Calculated properties

crystal  space group  system  functional  remark  result
amorphous In-Ga-Zn oxide (In:Ga:Zn = 1:1:2)  -  hydroxyl's O at interstitial H (charge +1)  r²SCAN with a full core hole  such values missed their lab check; a learned potential made the glass; some sites include a lasting rearrangement of the glass  O K-edge XANES centroid energy (max. of 34 sites, range 528–548 eV, broadening 1 eV, calibrated to the expt. ZnO peak) 539.97 eV; 1-sigma spread of the intensity-weighted mean energy of the O K-edge absorption over 34 sites 0.24 eV; spectral centroid E_c of the O K-edge absorption over 528–548 eV at 1 eV broadening, calibrated using the measured ZnO peak and averaged over the 4 sites with 1 Ga + 1 Zn coordination 539.32 eV; spectral centroid E_c of the O K-edge absorption over 528–548 eV at 1 eV broadening, calibrated using the measured ZnO peak and averaged over the 7 sites with 2 In + 1 Zn coordination 539.15 eV; spectral centroid E_c of the O K-edge absorption over 528–548 eV at 1 eV broadening, calibrated using the measured ZnO peak and averaged over the 3 sites with 1 In + 1 Ga coordination 539.47 eV; site-averaged O K-edge XANES centroid for O coordinated by 1 In + 1 Ga + 1 Zn (3 sites, range 528–548 eV, broadening 1 eV, aligned to the experimental ZnO peak) 539.66 eV
aluminum-assisted abstraction MoCl₄* + Al* → MoCl₃* + AlCl* on Mo(321) precovered with 5.4 Al per nm²  -  1.11 nm² cell  RPBE//rev-vdW-DF2  it may split as it lands; only an estimate, as no saddle converged  E_a relative to separately adsorbed reactants 0.59 eV
(001)-oriented silicon (2×1 surface, bare apart from the active site)  -  band of the Si-H stretch of SiH bonded to three Si (2 modes per cell) at the reacting site before the step H* + H* → H2(g) (at the two atoms of one dimer (Si-H and Si-H)), 2.4 nm² cell  r²SCAN+rVV10  not checked against measurements  infrared intensity I_⊥ (per cell, field perpendicular to the surface plane) 26 km/mol
reaction Ni(dmap)2* → Ni(CH3N(CH3)CH2C(CH3)O)(dmap)* + H* on Al/Ni-terminated NiAl(110) precovered with 4.9 Al(CH3) per nm²  -  1.64 nm² cell, dmap: 1-dimethylamino-2-propoxide  rev-vdW-DF2  this method missed its lab check on clean surfaces' barriers; the barrier may be too high, as the path starts above the reactants' lowest state; the clean surface's cell may differ in width  E_TS(covered) − E_TS(clean), both relative to the gas phase 0.78 eV
amorphous SiO2 with 4.1 OH per nm²  -  reaction O-H* + O-GeMe3* → (O)2GeMe2* + CH4 (later ligand exchange; following O-H* + GeMe4 → O-GeMe3* + CH4; the grafted Ge is bonded to one O of the surface), 1.45 nm² cell  transition-state theory on HSE06-D3(BJ)//r²SCAN+rVV10  r2SCAN+rVV10 missed its lab check on barriers; one patch of a glass that a learned potential made  decadic logarithm of the unimolecular rate constant in s⁻¹ for barrier crossing at 100 °C -18.0; decadic logarithm of the unimolecular rate constant in s⁻¹ for barrier crossing at 200 °C -11.7; decadic logarithm of the unimolecular rate constant in s⁻¹ for barrier crossing at 300 °C -7.6; decadic logarithm of the unimolecular rate constant in s⁻¹ for barrier crossing at 400 °C -4.7
Sb substituted at the Ru position in non-crystalline Ru₅₀Zr₅₀  -  mean over sites  DFT-r2SCAN  not checked against measurements; a learned potential made the glass; some hops differ from the host atom's; sites were chosen for an easy hop of the host's atom  dopant–vacancy pair binding energy, adjacent Ru vacancy, positive if attractive 0.16 eV
Ru  P63/mmc  interstitial B, 96-site supercell  DFT-r2SCAN  -  B Bader charge -0.05 e; nearest B–Ru separation 2.02 angstrom; coordination number of B 6; V_rel 8.7 Å³; lowest eigenvalue of the elastic dipole tensor 17.8 eV; intermediate eigenvalue of the elastic dipole tensor 17.8 eV
pristine AlN(101̄0)  -  etch step CCl4(g) → CCl3 (on 2 Al) + Cl (on 1 Al), where the CCl3 is held only through its Cl, with no bond from its C to the surface (CCl4 breaking its C-Cl bond), 0.93 nm² cell  HSE06-D3(BJ)//r²SCAN+rVV10  -  calculated gap between the highest occupied and lowest unoccupied levels of the thin slab before reaction, including surface states 3.89 eV; E_HOMO − E_vac of the slab before reaction -6.34 eV; E_LUMO − E_vac of the slab before reaction -2.45 eV; calculated E_g of the thin slab at the TS, surface states included 1.08 eV